Ga₂SnTe in #122, (110) surface plane, d_slab = 8.7 Å; HSE06; electron affinity: 3.8 eV
Ba₂V₃O₉ in #4; PBEsol; formation energy: -2.8 eV/atom
HgZnS₂ in #6, neutral Zn-on-Hg antisite (site 3 of 3), cell size N_atoms = 24; r2SCAN; mean outward shift of the defect site's first shell of neighbours: -0.166 Å; largest shift of a host atom: 0.255 Å
SnGe₂Si₄ in #1, Sb atom occupying a Ge lattice site (site 3 of 4), 1 out of 8; r2SCAN; density of states within about 0.4 eV of the Fermi level: 0.200 states/eV per atom
SrCa₂PdAl₃Ge₂ in #38; SG4; volume: 21 Å³/atom
CoAsO₄ in #74, (110) surface plane, d_slab = 6.0 Å; r2SCAN; ionization energy: 6.5 eV
CaYS₂ in #123, (110) surface plane, d_slab = 5.5 Å; PBEsol (remark: doubtful); work function: 2.3 eV
Ba₃In₄Ge₂ in #12, (010) surface plane, d_slab = 7.1 Å; PBEsol; density of states within about 0.2 eV of the Fermi level: 0.521 states/eV per atom
In₄AlP₂As₃ in #8, (010) surface plane, d_slab = 4.2 Å; r2SCAN; ionization energy: 5.6 eV
W₂Mo₄C₅Si in #156, vanadium atom occupying a W lattice site (6-fold site), x_V = 25%; PBEsol; density of states within about 0.4 eV of the Fermi level: 0.395 states/eV per atom
LiRuO₃ in #167, Ca atom occupying a Li lattice site, 1 out of 8; HSE06 (remark: doubtful: a missing or small moment may come from starting with too little spin, or none); density of states within about 0.4 eV of the Fermi level: 0.405 states/eV per atom
ScCuSe₂ in #12, (001) surface plane, d_slab = 11.7 Å; LDA (remark: doubtful: it includes the strain energy of another functional's geometry); surface energy: 0.4 J/m2